According to r2SCAN+rVV10, a Cl atom (bonded to Al and 2 Ru of the surface; one of 3 alike) of reacted SiMeCl3 (split into CH3Si (on Al and Ru) and 3 × Cl (on Al and Ru)) on bare RuAl(110) surface (adsorbate coverage of 1.00 per nm²) (remark: other products may be lower) has a Cl–Al bond length to the surface of 2.42 Å, a min. Cl-Ru bond length (to surface) of 2.49 Å, a distance from Cl to the farthest surface Ru atom bonded to it of 2.50 Å and a height above the topmost non-hydrogen atom of the adsorbate-free surface of 2.0 Å.
According to r2SCAN+rVV10, a Cl atom (in AlCl2; bonded to Al, and to Zr of the surface) of reacted AlCl3 (split into AlCl2 (on O and Zr) and Cl (on Zr)) on clean m-ZrO₂(1̄11) (adsorbate coverage of 0.75 per nm²) (remark: other products may be lower) has a d(Cl–Al) of 2.24 Å, a Cl–Zr bond length to the surface of 2.72 Å and a height above the topmost non-hydrogen atom of the adsorbate-free surface of 1.3 Å.